Calculated properties

Compound	Case	Functional	Remark	Free-surface segregation energy from a substitutional site in bulk CoSi2 (negative if bound) (solute on the CoSi2 fracture surface) [eV]
B substituting for Si at the coincidence interface of Si-terminated CoSi2(111) with bcc Ta(110)	one solute atom per 1.22 nm², matched at 5:8 surface cells, rotated by 24.7°, Ta strained by 0.5% and -1.5%	DFT (r2SCAN)	not checked against measurements; an idealized interface, with no sites tried inside the Ta; the conductor would break within itself first	-0.82
substitutional Ru on the Si site at the Si-terminated CoSi$_2$(111)/Ta-terminated WC-type TaN(0001) coincidence interface	one solute atom per 0.86 nm², matched at 7:12 surface cells, rotated by 10.9°, TaN strained by -2.2% and -2.2%	DFT (r2SCAN)	not checked against measurements; an idealized interface, with no sites tried inside the TaN; may depend strongly on the coverage; the conductor would break within itself first	-0.79
substitutional Mo on the Si site at the Si-terminated CoSi$_2$(111)/β-Si$_3$N$_4$(0001) coincidence interface	one solute atom per 0.49 nm², matched at 4:1 surface cells, rotated by 0°, Si3N4 strained by -1.2% and -1.2%	DFT (r2SCAN)	not checked against measurements; an idealized interface, with no sites tried inside the Si3N4; depends on the coverage, as the cell is narrow; the fracture surfaces are metastable	-0.41